Computed values

compound; space group; system; method; calculated widest gap near the Fermi level [eV]; calculated gap between filled and empty levels [eV]
AlGa2N4Sc; P-42m, tetragonal; neutral Al-on-Ga antisite (AlGa), 32 atoms per supercell; HSE06; 3.966; 3.966